{"formula": "H interstitial near the interface of SiO2 on the (0001) and (000-1) faces of 4H-SiC, model 3", "case": "2.0 Å into the amorphous SiO2 from interface 2, the C face, (000-1), of 4H-SiC against SiO2, bonded to 1 C at charge +1, bonded to 1 C at charge -1", "xc": "HSE06", "remark": "one site in one model; a metastable level; includes a wider rearrangement of the stack; its rebonding leaves an atom further out short of a bond; the H stays a proton, with its electrons on the stack's own atoms; its depth differs with its charge; this method missed its lab check", "+1/0 trap level above the valence band edge of 4H-SiC [eV]": 1.58, "+1/0 charge-transition level with respect to the 4H-SiC CBM, positive below it [eV]": 1.55, "(+1/0) charge transition level above the VBM of amorphous SiO2 [eV]": 4.16, "Ec − E(+1/0), amorphous SiO2 [eV]": 3.31, "0/-1 trap level above the valence band edge of 4H-SiC [eV]": 0.42, "0/-1 charge-transition level with respect to the 4H-SiC CBM, positive below it [eV]": 2.72}